Computed values

formula & space group & method & result \\
\hline
Ag$_{2}$Mg$_{2}$Y & I4/mmm & r2SCAN meta-GGA & width of the photon-energy range with hyperbolic dispersion 0.00 eV; average interband contribution to Im(ε) in the 800–2500 nm range 24 \\
Pb5Zr3Ti2O15 & Cmm2 & r2SCAN meta-GGA & Ti–O nearest-neighbor distance 1.75 Å; Zr–O nearest-neighbor distance 1.97 Å; Pb–O nearest-neighbor distance 2.48 Å \\
AuCaGa & P$\bar{6}$m2 & r2SCAN meta-GGA & mean Bader atomic volume of calcium 13.7 Å^3; mean Bader atomic volume of gold 29.9 Å^3; mean Bader atomic volume of gallium 21.9 Å^3 \\
FLiO$_{4}$SiSr$_{2}$ & P2$_{1}$/m & r2SCAN meta-GGA & second-order elastic constant C$_{46}$ -2.6 GPa \\